Task: estimate the PBEsol result for PtPdNiGa in #47.
Answer: formation energy from the elements -0.43 eV/atom

Q: What does PET-MAD-S 1.6+D3(BJ) (machine-learned potential) give for AcHClI in #160?
A: The formation energy from the elements is -1.86 eV/atom.

Q: What does MACE-MPA-0 (machine-learned potential) give for La2FeIrPd2Sb4 in P4mm (1 + 1 superlattice)?
A: The compression modulus is 99 GPa.

Q: What does PBEsol give for Ru2SiGe in R-3m (2 + 2 superlattice)?
A: The formation energy from the elements is -0.49 eV/atom.

Task: estimate the PET-OMat-S (machine-learned potential) result for ZrCuSi in #62.
Answer: volume 15.6 Å³ per atom

Q: What does HISS give for HfTi2AlN in #63?
A: The D(E) averaged from about 0.4 eV below to about 0.4 eV above EF is 0.360 states/eV per atom.

Task: estimate the r²SCAN result for YLuBiO2 in #65 (1 + 1 superlattice).
Answer: mass per unit volume 8.531 g cm⁻³, average nearest-neighbour interatomic distance 2.458 Å, lattice parameter along the a axis 5.421 Å, length of lattice vector b 13.37 Å, lattice constant c 5.424 Å and average distance from Y to its 4 nearest neighbors 2.226 Å

Task: estimate the PBEsol result for Zr2TeSe in #14 (2 + 2 superlattice).
Answer: volume 21.7 Å³ per atom